Task: estimate the HSE06 hybrid DFT result for an O vacancy near the interface of orthorhombic Hf0.5Zr0.5O2(100) on amorphous Al2O3 (4.6 Å into the orthorhombic Hf0.5Zr0.5O2 from interface 2, at a site bonded to 1 Hf + 2 Zr) (remark: one site in one model).
Answer: total spin magnetisation in charge state 0 0.00 Bohr magnetons and shortest distance between neighboring atoms across the vacancy, Hf-Zr, charge state 0 3.45 Å

Task: estimate the r2SCAN+rVV10 result for a single W adatom on Mo(110) with Au in a quarter of its top layer (remark: this method missed its lab check on metal adatoms; the added element's arrangement is assumed; one such structure, met by chance).
Answer: adsorption energy vs. the gas-phase atom in the incorporated or restructured geometry -8.579 eV

Task: estimate the r2SCAN meta-GGA result for a N–Ta defect pair (N(O)–Ta(Hf)) in monoclinic HfO2 (space group #14) (3-coordinate O site, mean O–Hf bond length 2.08 Å, spin-only moments 1 μB (charge +3) and 0 μB (charge +2), charge +2 in a higher-lying local minimum) (remark: one charge is never the lowest (negative U); the pair isn't bound at some charges; such energies were too low in their lab check).
Answer: vertical emission energy for recombination of a conduction band electron with the defect in charge state +3 2.37 eV

Q: What does ωB97M-V//r2SCAN+rVV10 give for N2 adsorbed on Ge(100)-(2×1), with one Cl on each dimer atom (coverage 0.78 per nm², intact) (remark: not checked against measurements)?
A: The energy of adsorption, negative when adsorption is favorable is -0.10 eV.

Task: estimate the r2SCAN with HSE06 band edges result for As in an interstitial position (As(i)) in InAlP2 (space group #115) (remark: a lower state may be missing).
Answer: zero-phonon line for electron capture in charge state +1 1.19 eV

Task: estimate the r2SCAN meta-GGA result for a Si–Zn defect pair (Si(In)–Zn(Ga)) in CuAu-I ordered InGaAs2 (In and Ga in alternate (001) planes (the real alloy is mostly random), charge 0, C1 symmetry, local vibrational mode: the highest of 3).
Answer: proportion of the vibrational mode's kinetic energy localised on the silicon of the defect 0.83, fractional contribution to the kinetic energy of the mode from one arsenic atom located 2.39 Å from the defect silicon 0.10, fractional contribution to the kinetic energy of the mode from one arsenic atom located 2.42 Å from the defect silicon 0.04 and polar angle θ of the displacement relative to c (defect Si) 39 deg

Task: estimate the r2SCAN on r2SCAN+rVV10 geometries result for a C atom (bonded to 2 C and Si) of intact adsorbed SiPh(OMe)3 on bare Cu(111) (coverage 0.67 per nm²).
Answer: ground-state Bader charge of C -0.71 e, Bader atomic charge q(C) in the core-hole final state, hole charge counted -1.58 e and core-hole-induced increase in the adsorbate's Bader electron count (overestimates CT) 0.79

Task: estimate the DD-PBE0 on r2SCAN geometries result for an Ni atom inserted into amorphous InGaZnO4 (q = +2 e, Fermi level in mid-gap, arithmetic mean over the global-minimum sites of the cells) (remark: not checked against measurements; a learned potential made the glass).
Answer: solution energy relative to a free nickel atom -6.27 eV